Compound  Case  Functional  Remark  Longitudinal surface stress along the 5.43 Å edge of the surface cell (negative if compressive) [N/m]  Surface stress τ transverse to the 5.43 Å unit-cell edge (τ > 0 tensile) [N/m]  Magnitude of the shear component of the surface stress along the 5.43 Å axis [N/m]
freestanding (110)-oriented cubic fluorite CeO2 (Fm-3m) film 8 cation layers thick  surface peroxide formed by adding 2 O to each face of the 42 Å² cell  r²SCAN+rVV10  not checked against measurements  -0.53  0.30  0.01